formula, space group, system, experiment, functional, remark, enthalpy of formation [eV/atom]
Ti3NbSi4, Pmmm, -, -, PET-OMAD-S (machine-learned potential), -, -0.6
W4S5Se3, Cm, Cm order with 25% unlike pairs, -, PBE, doubtful: it includes the strain energy of another functional's geometry, -0.7
MnSnN2, P3m1, -, -, rev-vdW-DF2, -, 0.0
GeMoO5, Pmn2_1, -, -, r2SCAN, doubtful: it includes the strain energy of another functional's geometry, -1.7
Sb2CO5, Imm2, -, -, PBE+D3(BJ), -, -1.2
Au2CuInSn4, P2/m, -, -, LDA, doubtful: it includes the strain energy of another functional's geometry, -0.1
PdTe2, Pa-3, -, "PdTe2 (P-3m1): formation enthalpy = -75.75 kJ/mol, or -0.2617 eV/atom (298.15 K, solution calorimetry)", rev-vdW-DF2, -, -0.3
pyrochlore Lu2Sn2O7, -, -, -, PBEsol, -, -2.6
BiSb3STe2Se3, Cm, -, -, PBE+D3(BJ), -, -0.2
Na3SbAs2Br2, Fmm2, -, -, PBEsol+D3(BJ), doubtful: it includes the strain energy of another functional's geometry, -0.7
Ca2ScNbO6, I4/m, -, -, SevenNet-l3i5 (machine-learned potential), -, -3.0
HfTaN, Pm, Pm order with 42% unlike pairs, -, r2SCAN, -, -1.2
Sn4Ge3Pb3, Imm2, -, -, revTPSS, doubtful: it includes the strain energy of another functional's geometry, 0.2
CdIn2GeO4, P-3m1, -, -, PBE+D3(BJ), -, -0.9
La2PbTiO6, P4/mmm, -, -, MACE-MPA-0 (machine-learned potential), -, -2.5
NbSiC2, P3m1, P3m1 order with 38% unlike pairs, -, BLYP, doubtful: it includes the strain energy of another functional's geometry, 0.0
CsCl-type RbBr, Pm-3m, -, RbBr (Fm-3m): formation enthalpy = -389.2 kJ/mol (298 K), PBEsol, -, -2.0
NaBiPb2O6, P4mm, -, -, r2SCAN, -, -1.1
Mo3Cr3Ge2, R32, -, -, PBE, doubtful: it includes the strain energy of another functional's geometry, -0.1
NaAgCl2, P4/mmm, -, -, rev-vdW-DF2, -, -1.3
CuCr2S4, P2/m, -, -, LDA, doubtful: it includes the strain energy of another functional's geometry, -0.5
InBiO2, P4mm, -, -, PBE, -, -1.0
PtInAl2, P-3m1, -, -, PBE, doubtful: it includes the strain energy of another functional's geometry, -0.5
LiAgNiTe2, C2/m, -, -, PBEsol, -, 0.0